Calculated properties

Compound; Theory; Remark; Result
melt-quenched amorphous TiO₂-Ta₂O₅ (molar ratio 90.7:9.3); r2SCAN+rVV10; a learned potential made the glass; "glass-limit thermal conductivity at 300 K from Cahill's formula 1.1 W/(m·K); Cahill-Pohl minimum thermal conductivity at high temperature 1.2 W/(m·K); longitudinal speed of sound 5.63 km s⁻¹; v_T 2.92 km s⁻¹"
melt-quenched amorphous Ge₄₇Se₃₈Sb₁₅; r2SCAN+rVV10; a learned potential made the glass; "density 5.062 g/cm3; Young's modulus (Y) 36.007 GPa; average CN 3.137; mean bond length ⟨d⟩ 2.537 Å; energy of formation ΔE_f -0.044 eV atom⁻¹"